DFT results

1. clean (110) surface of tungsten, tetrakis(dimethylamido)molybdenum adsorbed on a full inhibitor layer of acetic acid (bound by AcOH → C2H3O2* + ½ H2; 7.4 per nm²), less one molecule per cell,, 1.48 nm² of surface per supercell: r2SCAN+rVV10 minimum distance between hydrogen atoms of the molecule and hydrogen atoms of the inhibitors 2.34 Å, height of the precursor Mo atom above the topmost heavy atom of the undisturbed layer 4.7 Å, sum of the Bader net atomic charges over the adsorbed molecule 0.02 e
2. a-SiO2 with a surface OH coverage of 4.1 per nm², (1-ethyl-1,4-cyclohexadiene)(ethylbenzene)ruthenium adsorbed on a full inhibitor layer of (dimethylamino)trimethylsilane (bound by SiMe3(NMe2) + H* → SiC3H9* + C2H7N; 2.8 per nm²), 1.45 nm² of surface per supercell: r2SCAN+rVV10 (remark: crowded by its periodic images; one patch of a glass that a learned potential made; the slab has a lower form) minimum distance between hydrogen atoms of the molecule and hydrogen atoms of the inhibitors 2.26 Å, height of the precursor Ru atom above the topmost heavy atom of the undisturbed layer 2.8 Å, sum of the Bader net atomic charges over the adsorbed molecule 0.00 e
3. clean (0001) surface of ruthenium, tetrakis(dimethylamido)titanium adsorbed on a full inhibitor layer of (dimethylamino)trimethylsilane (bound by SiMe3(NMe2) → SiC5H14N* + ½ H2; 1.9 per nm²), 1.57 nm² of surface per supercell: r2SCAN+rVV10 minimum distance between hydrogen atoms of the molecule and hydrogen atoms of the inhibitors 2.19 Å, height of the precursor Ti atom above the topmost heavy atom of the undisturbed layer 2.7 Å, sum of the Bader net atomic charges over the adsorbed molecule 0.01 e
4. a-HfO2 with a surface OH coverage of 6.7 per nm², (cyclopentadienyl)tris(dimethylamido)hafnium adsorbed on a full inhibitor layer of butyl(dimethylamino)dimethylsilane (bound by SiMe2(nBu)(NMe2) + H* → SiC6H15* + C2H7N; 2.5 per nm²), 1.19 nm² of surface per supercell: r2SCAN+rVV10 (remark: one patch of a glass that a learned potential made) minimum distance between hydrogen atoms of the molecule and hydrogen atoms of the inhibitors 2.20 Å, height of the precursor Hf atom above the topmost heavy atom of the undisturbed layer 1.1 Å, sum of the Bader net atomic charges over the adsorbed molecule 0.01 e
5. clean (110) surface of molybdenum, bis(ethylcyclopentadienyl)ruthenium adsorbed on a full inhibitor layer of bis(dimethylamino)dimethylsilane (bound by SiMe2(NMe2)2 → SiC6H17N2* + ½ H2; 2.0 per nm²), 1.54 nm² of surface per supercell: r2SCAN+rVV10 minimum distance between hydrogen atoms of the molecule and hydrogen atoms of the inhibitors 2.15 Å, height of the precursor Ru atom above the topmost heavy atom of the undisturbed layer 1.9 Å, sum of the Bader net atomic charges over the adsorbed molecule 0.00 e
6. amorphous Si3N4 with 4.3 NH2 and 4.3 NH per 100 Å² of surface, tetrakis(dimethylamido)titanium adsorbed on a full inhibitor layer of acetylacetone (enol) (bound by Hacac + NH2* → C5H7O2* + NH3; 3.4 per nm²), 1.16 nm² of surface per supercell: r2SCAN+rVV10 (remark: one patch of a glass that a learned potential made; the slab has a lower form) minimum distance between hydrogen atoms of the molecule and hydrogen atoms of the inhibitors 2.08 Å, height of the precursor Ti atom above the topmost heavy atom of the undisturbed layer 2.7 Å, sum of the Bader net atomic charges over the adsorbed molecule 0.02 e
7. clean (111) surface of copper, (cyclopentadienyl)tris(dimethylamido)hafnium adsorbed on a full inhibitor layer of 1,3-dimethylimidazol-2-ylidene (bound by IMe → C5H7N2* + ½ H2; 3.4 per nm²), 1.48 nm² of surface per supercell: r2SCAN+rVV10 minimum distance between hydrogen atoms of the molecule and hydrogen atoms of the inhibitors 2.18 Å, height of the precursor Hf atom above the topmost heavy atom of the undisturbed layer 3.1 Å, sum of the Bader net atomic charges over the adsorbed molecule -0.01 e
8. TiN(100) (clean surface), tricarbonyl(2,3-dimethylbutadiene)ruthenium adsorbed on a full inhibitor layer of ethanol (bound by EtOH → C2H5O* + ½ H2; 6.7 per nm²), 1.78 nm² of surface per supercell: r2SCAN+rVV10 minimum distance between hydrogen atoms of the molecule and hydrogen atoms of the inhibitors 2.15 Å, height of the precursor Ru atom above the topmost heavy atom of the undisturbed layer 3.8 Å, sum of the Bader net atomic charges over the adsorbed molecule -0.01 e